We ran r2SCAN+rVV10 on a surface Ta atom (bonded to 10 Ta, and to Cl and Hf of the adsorbate; 0.1 Å below the adsorbate-free surface's top heavy atom; one of 2 alike) beside intact adsorbed HfCl4 on bare Ta(110) (coverage 0.81 per nm²) (remark: partly dissociated, with a bond stretched by over 18%) and found that its shortest bond length Ta-Ta is 2.73 Å, its longest bond length Ta-Ta is 3.30 Å, its bond length Ta-Cl (to the adsorbate) is 2.61 Å and its bond length Ta-Hf (to the adsorbate) is 2.76 Å.